Computed values

Task: estimate the r2SCAN meta-GGA result for the (11-20) surface of SrNbO3 (space group R-3c) (8.5 Å film).
Answer: work function 2.68 eV

Q: What does DFT-LDA give for the Cu2Co (001) surface (space group I4/mmm, No. 139) (t_film = 5.5 Å)?
A: The work function is 5.08 eV.

Task: estimate the DFT (PBEsol) result for WNbTi8N10 (space group Cmmm, No. 65) (remark: doubtful: the cell and its end members may not have kept one structure).
Answer: energy of mixing from Ti4NbN5 and Ti4WN5 in the I4/mmm structure -1.847 meV/atom

Q: What does HSE06 hybrid DFT give for CrV3Se8 (space group R-3m, No. 166)?
A: The largest spin moment on one atom is 3.027 μB.

Q: What does r2SCAN meta-GGA give for the SnAg4Sb (110) surface (space group P4/mmm, No. 123) (t_film = 10.5 Å)?
A: The density of states within about 0.2 eV of the Fermi level is 0.294 states/eV per atom.

Task: estimate the rVV10 result for a lead dopant on a bismuth site (Pb_Bi) (site 2 of 2) in Bi2Ag2O2SSe (space group P4mm, No. 99) (sublattice concentration 1/8).
Answer: substitution energy 0.30 eV

Q: What does DFT (PBEsol) give for Zr6B2CS3 (space group C2/m, No. 12)?
A: The density of states within about 0.4 eV of the Fermi level is 0.339 states/eV per atom, the shear modulus (Hill average) is 104.4 GPa, the Young's modulus (Hill average) is 256.3 GPa, the Poisson's ratio (Hill average) is 0.228, the longitudinal speed of sound in a polycrystal is 7.030 km/s and the transverse speed of sound in a polycrystal is 4.175 km/s.

Q: What does PET-MAD-S 1.6 (machine-learned potential) give for MgPb4Se5 (space group I4, No. 79)?
A: The volume is 28.0 Å³ per atom.

Q: What does PET-OMat-S (machine-learned potential) give for Cs5AuAs2 (space group R-3m)?
A: The lowest optical phonon at the zone centre (negative if imaginary) is 27.49 cm⁻¹.

Task: estimate the HSE06 hybrid DFT result for RuCeAsO (space group P4/nmm, No. 129).
Answer: net moment 0.24 μB per atom

Task: estimate the DFT-LDA result for the Hg2As3Br (100) surface (space group C2/c, No. 15) (t_film = 8.0 Å).
Answer: ionization potential 5.51 eV

Task: estimate the HSE03 result for a neutral In vacancy in NiAgIn4 (space group P4/mmm) (24-atom cell).
Answer: density of states within about 0.4 eV of the Fermi level 0.360 states/eV per atom

Task: estimate the HSE06 hybrid DFT result for the Cr8Mo (101) surface (space group I4/mmm, No. 139) (t_film = 10.8 Å).
Answer: calculated band gap 0.00 eV

Q: What does HSE06 hybrid DFT give for the PdLaAs (11-20) surface (space group P63/mmc, No. 194) (t_film = 6.5 Å)?
A: The calculated band gap is 0.35 eV.

Task: estimate the HSE06 hybrid DFT result for neutral hafnium on the magnesium site (Hf_Mg) in HfSc2Mg (space group P4/mmm, No. 123) (48-atom host supercell).
Answer: density of states within about 0.4 eV of the Fermi level 0.784 states/eV per atom

Q: What does r2SCAN+rVV10 give for the GaNiSc2 (110) surface (space group P4/mmm, No. 123) (t_film = 6.8 Å)?
A: The surface energy is 1.59 J/m².